First-principles data

- CdAl₂SeS₃ (Pnma, orthorhombic): r2SCAN+D3 electronic dielectric constant used for the polaron calculation 4.82, static dielectric constant used in the polaron calculation 7.8, mean LO-phonon energy E_LO 31 meV
- Al₂TeO₆ (P4₂/mnm, tetragonal): r²SCAN electronic dielectric constant used for the polaron calculation 3.54, static dielectric constant used in the polaron calculation 9.7, mean LO-phonon energy E_LO 94 meV